Simulation summary

Calculations on the reaction [C2H3O2]* + MoO2Cl2 → Cl* + [C2H3O2]MoO2Cl* at a full inhibitor layer of acetic acid (bound by AcOH + OH* → C2H3O2* + H2O; 3.9 per nm²), less one molecule per cell, on amorphous Ta₂O₅ with 4.7 OH per 100 Å² of surface (1.27 nm² cell) with r²SCAN+rVV10 (remark: one patch of a glass that a learned potential made; the slab has a lower form) yield a QTAIM charge of the reacting Ta atom at the transition state of 2.98 e, a QTAIM charge of the reacting O atom at the transition state of -1.28 e, a QTAIM charge of the reacting Mo atom at the transition state of 2.63 e and a QTAIM charge of the reacting Cl atom at the transition state of -0.64 e.